DFT results

TiSi2 in Fddd, #70, free-standing 0.57 nm diameter [010] nanowire, crystal axes a, b, c in increasing length, each repeating unit containing 15 atoms as Ti5Si10 by PBEsol on rescaled r²SCAN geometries (remark: partly reconstructed from the ideal cut) -> smeared DOS at EF (Fermi level inside the gap) 0.0231 states/(eV atom)
vacuum-separated HfO2 (001) slab containing 6 cation planes and constructed from the non-centrosymmetric orthorhombic structure (space group Pca2_1), polar direction [001], NH3 taken up on top and bottom (1 each per 26 Å² cell), faces identified by the polarization of the freshly cut slab by r²SCAN on r²SCAN+rVV10 geometries (remark: not checked against measurements; the film left that phase as it relaxed, and what it became depends on the search; sensitive to the arrangement of H) -> ΔE_vac (P+ surface minus P− surface) 0.00 eV
the reaction SiF2N(CH3)2* → SiFN(CH3)2* + F* on Ru/Si-terminated CsCl-type RuSi(110) by RPBE//rev-vdW-DF2 -> intrinsic activation energy of the surface step, from the adsorbed reactant 0.66 eV
InGaZnO4 (space group R3m) with 1.56% H substitution on the O sublattice (7.7×10²⁰ cm⁻³), crystal with Ga and Zn in separate layers, periodic array of neutral dopants, site beside 1 Ga and 3 Zn, at the undoped r2SCAN lattice, no spin-orbit coupling by TASK on r²SCAN geometries (remark: the same calculation in HSE06 missed its lab check; the Fermi level is uncertain) -> EF − EV 3.594 eV, increase in the optical gap ΔEg,opt 0.926 eV
an adlayer of CH3C on Ru(0001), 1.02 nm² cell by rev-vdW-DF2 -> work function for an areal density of 5.9 adsorbates per nm² 3.98 eV, average net Bader charge on each adsorbate at 5.9 nm^-2 -0.42 e, work function for an areal density of 6.9 adsorbates per nm² 3.89 eV, average net Bader charge on each adsorbate at 6.9 nm^-2 -0.42 e, work function for an areal density of 7.9 adsorbates per nm² 3.79 eV, average net Bader charge on each adsorbate at 7.9 nm^-2 -0.41 e
La2O3 in P-3m1, #164, A-type structure, in tension along [10-10], other stresses relaxed by DFT (r2SCAN) -> min. phonon freq. (22.5% tensile strain, small-supercell q-points, excl. Γ acoustic modes, imaginary if < 0) -0.35 THz
aqueous Si–N hydrolysis (cluster: Si(OH)3-NHCH3, model for: SiCN, reagent: H2O, assisting species: H3PO4), 3 extra explicit H2O, [etchant] = 1 M, associative pathway by ωB97M-V/SMD//B3LYP-D4 (remark: this method missed its lab check; ωB97M-V's Si-N barriers are far below those from measured etch rates) -> Δ‡G at 25 °C (greatest increase from the reactants or any preceding local minimum, counting those off the path) 39.0 kJ mol⁻¹, log10(k_Eyring/s⁻¹) per bond at 25 °C with 1 mol/L etchant 6.0
bare tungsten(110), reaction C4H11OSi* → CH3* + C3H8OSi* at a full inhibitor layer of methoxytrimethylsilane (bound by SiMe3(OMe) → SiC4H11O* + ½ H2; 2.7 per nm²), A = 1.48 nm² per cell by optB88-vdW//r²SCAN+rVV10 (remark: r2SCAN+rVV10 missed its lab check on layers' densities and losses; a product that is written as adsorbed lies loose; other bonds change too; some of the layer's molecules broke further as it was packed; the products may lie far above their lowest places) -> reaction energy excluding product desorption 0.36 eV
amorphous InGaZnO4, Zn atom (neighbours O at 1.90, 1.90 and 1.92 Å; H at 1.71 Å; nearest metal Ga at 3.12 Å; 1.71 Å from the defect) at interstitial H (charge 0; as H on metal; nearest metals Zn at 1.7 Å, Zn at 2.0 Å, Ga at 2.7 Å, Zn at 2.9 Å and In at 3.2 Å) by LAK on r²SCAN geometries (remark: a learned potential made the glass; the isotropic part lacks core polarization; this form is never the stable one in HSE06) -> isotropic ⁶⁷Zn hyperfine coupling constant -46.6 MHz, smallest-magnitude ⁶⁷Zn A-tensor principal component -25.0 MHz, principal value of A(⁶⁷Zn) with the second-largest magnitude -50.6 MHz, principal ⁶⁷Zn hyperfine coupling constant of largest magnitude -64.2 MHz
reaction 3 Ir(CH2CHCH2)3(g) + 5 SiH3CH3(g) → Ir3Si5(s) + 9 CH3CHCH2(g) + 5/2 C2H4(g) + 11/2 H2(g) by optB88-vdW//rev-vdW-DF2 (remark: this method missed its lab check, putting depositions too far uphill) -> electronic energy of reaction -7.45 eV, Gibbs free energy of reaction at 200 °C and 1 bar partial pressure of each gas -13.88 eV, Gibbs free energy of reaction at 300 °C and 1 bar partial pressure of each gas -15.19 eV, Gibbs free energy of reaction at 400 °C and 1 bar partial pressure of each gas -16.49 eV
Hf0.5Zr0.5O2:C (3.12 cat%) in the monoclinic P21/c phase, fully relaxed Zr16Hf15CO64 supercell, one special quasi-random structure by hybrid DFT (HSE06) (remark: not checked against measurements) -> min(apc, bpc, cpc) 5.153 Å, intermediate axis length of the pseudocubic unit cell 5.175 Å, largest of the three pseudocubic cell lengths 5.319 Å
gaseous tricarbonyl(1,3-cyclohexadiene)ruthenium (Ru(chd)(CO)3), C atom (bonded to 2 H and 2 C; one of 2 alike), free gas-phase molecule by r²SCAN ΔSCF on r²SCAN+rVV10 geometries (remark: its lab check passed, but lacked some of these elements) -> C 1s core ionization energy (vacuum-level reference, calibrated using one measured peak) 290.60 eV, C 1s chemical shift referenced to the carbon atom bonded to 4 H in the free CH4 molecule -0.24 eV, initial-state part of BE(C 1s) − BE(1s of C bonded to 4 H in CH4 gas) 0.89 eV, C 1s final-state shift (screening part only) vs. C bonded to 4 H in CH4(g) -1.13 eV
MoNI2* → MoI2* + N* on the Mo/N-terminated β-Mo2N(001) surface by harmonic transition-state theory on rev-vdW-DF2 (remark: this method missed its lab check on barriers; the program warned about an electronic state; only an estimate, as no saddle converged) -> log10 kb (s⁻¹ per site, unit coverages) at 300 °C 2.3
[TaOF3(OH)(H2O)]⁻ + HF = [TaF4(OH)2]⁻ + H2O (aqueous) by r²SCAN-D4/SMD//B3LYP-D4 with 12 explicit outer waters (remark: not checked against measurements, and ωB97M-V/SMD's mean absolute error on binding constants is 1.8 log units) -> logarithmic equilibrium constant log K at 25 °C 3.3
bare Si(001)-2×1 in a supercell containing four dimers, neutral Al atom on Si's site, A = 1.18 nm² per surface cell by r²SCAN+rVV10 -> mean Al-host bond distance (Al in the 6th atomic layer) 2.42 Å, mean length of the Al atom's bonds to the host (in the ninth atomic layer) 2.42 Å
C_i near the SiO2/4H-SiC interface on the polar c-plane faces, 3.3 Å into the amorphous SiO2 from interface 1, the Si face, (0001), of 4H-SiC against SiO2, bonded to 1 O + 1 Si at charge +2, bonded to 1 O + 2 Si at charge -2 by hybrid DFT (HSE06) (remark: one site in one model; includes a wider rearrangement of the stack; this method missed its lab check; includes rebonding) -> vertical +1-to-0 level measured from the valence band maximum of 4H-SiC 2.71 eV, lattice relaxation energy following the vertical +1 → 0 transition 2.18 eV, configuration coordinate displacement ΔQ for the +1/0 transition 8.4 amu^½ Å
MgO in Fm-3m, in tension along [100], other stresses relaxed by DFT (r2SCAN) (remark: past the first instability in r2SCAN) -> separation of the magnesium–oxygen neighbours most extended by the load at 12.5% applied tensile strain 2.360 Å, separation of the magnesium–oxygen neighbours most extended by the load at 15% applied tensile strain 2.412 Å, separation of the magnesium–oxygen neighbours most extended by the load at 17.5% applied tensile strain 2.465 Å, separation of the magnesium–oxygen neighbours most extended by the load at 20% applied tensile strain 2.517 Å, separation of the magnesium–oxygen neighbours most extended by the load at 22.5% applied tensile strain 2.570 Å
AlRu in Pm-3m, #221, free-standing 0.75 nm thick (100) film, ordered array of 5.6 oxygen adatoms per nm² on the upper face of 5 atomic layers ending in aluminum on both sides by DFT (r2SCAN) -> relaxed d_1,2 (top layer = 1) 1.403 Å, relaxed d_2,3 (top layer = 1) 1.488 Å, relaxed d_3,4 (top layer = 1) 1.542 Å
CH2CCHC adsorbed on the Ni/Si termination of NiSi(111) by rev-vdW-DF2 -> q_Bader(ads) -2.73 e, ΔWF on adsorption, 1.16 nm² per adsorbate -0.41 eV, maximum harmonic vibrational wavenumber of the adsorbate 3105 cm^-1
GeCl4 on an amorphous Al2O3 film surface with [OH] = 7.2 nm⁻², molecular adsorption, coverage 0.90 nm⁻² by RPBE-D3//r²SCAN+rVV10 (remark: not checked against measurements; one small patch, and a learned potential made the glass; the surface is metastable, as it has a lower form; a bond of the surface opens) -> adsorbate binding energy Eb (more negative = stronger binding) -0.64 eV
tetragonal rutile SnO2, Al(Sn)-V(O) pair, charge +2, spin 1/2, about Cs symmetry, nucleus: O with 1 Al at 1.91 Å and 2 Sn at 2.12 to 2.13 Å, 2.63 Å from the atom with the most spin, mean of 2 alike by hybrid DFT (HSE06) -> ¹⁷O hyperfine coupling (Axx + Ayy + Azz)/3 -9.46 MHz, ¹⁷O anisotropic hfi parameter (A∥ − a)/2 -9.29 MHz, ¹⁷O NQCC 5.71 MHz, asymmetry parameter of the electric-field-gradient (EFG) tensor 0.10, net unpaired spin inside the atomic Voronoi polyhedron 0.052 electrons, s-projected spin magnetization within the atom's PAW sphere 0.002 electrons
initially bare diamond(100), with symmetric dimers (2×1), after adsorbing 1.0 O per nm², reaction 1/2 O2(g) → O(surface), 1.01 nm² cell by rev-vdW-DF2//r²SCAN+rVV10 (remark: r2SCAN+rVV10 missed its lab check on metals; r2SCAN+rVV10's magnetism here may be an artefact) -> integral reaction energy at this coverage, averaged from zero coverage -2.20 eV
amorphous oxide with a metal composition of In:Ga:Zn = 1:3:2, Zn atom (bonded to 5 O at 2.05 to 2.14 Å), quenched structure 3, no defects by r²SCAN with semicore states (remark: such values missed their lab check; a learned potential made the glass) -> ⁶⁷Zn quadrupole coupling C_Q (eQV_zz/h) 19.4 MHz
amorphous Si3N4 film surface with NH2 and NH site densities of 4.3 and 4.3 nm⁻², respectively, reaction N-H* + HfCp(NMe2)3 → N-Hf(C5H5)(NMe2)2* + HNMe2 (HfCp(NMe2)3 = (cyclopentadienyl)tris(dimethylamido)hafnium) at a full inhibitor layer of hexafluoroacetylacetone (enol) (bound by Hhfac + NH2* → C5HO2F6* + NH3; 1.7 per nm²), less one molecule per cell,, A = 1.16 nm² per cell by rev-vdW-DF2//r²SCAN+rVV10 (remark: not checked against measurements; its edge-sharing tetrahedra may be unusually reactive; one patch of a glass that a learned potential made; the slab has a lower form) -> apparent activation energy relative to the separated reactants -0.25 eV, energy barrier with respect to the adsorbed state 0.72 eV, ΔE‡ shift of the TS level by the inhibitor (inhibited − uninhibited, best site on each) 0.06 eV, reaction energy from the separated reactants to the adsorbed products -0.76 eV, ΔE_rxn (separated reactants → separated products) -0.50 eV